First-principles data

(0001)-oriented wurtzite Al₀.₆₇Sc₀.₃₃N between shorted (111)-oriented platinum electrodes, 8 cation planes thick, ordered alloy with zigzag chains of the rarer cation, fcc Pt strained to fit the film, abrupt single-domain model, polarized from bottom to top, with one N moved from the film's outermost layer into the electrode at the bottom interface, one per 55 Å², neutral cell; r2SCAN+rVV10 (remark: not checked against measurements; an electrode reconstructed); relaxed d_min(vac–Sc): 2.19 Å; relaxed d_min(vac–Pt): 1.29 Å; relaxed d_min(vac–N): 2.93 Å; relaxed d_min(vac–Al): 1.85 Å; distance from the moved N to the nearest Pt after relaxation: 1.94 Å